DFT results

| Formula | Space group | Theory | Result |
|---|---|---|---|
| MgGeSnS3 | P3m1 | r2SCAN meta-GGA | hole mass (harmonic mean over directions) 0.221 m_e |
| Tl₂SrPb₂Se₄ | C2/m | DFT (PBEsol) | hole mass (harmonic mean over directions) 0.390 m_e; shear modulus (Hill average) 6.90 GPa; Young's modulus (Hill average) 18.86 GPa; Poisson's ratio (Hill average) 0.368; longitudinal speed of sound in a polycrystal 2.111 km/s |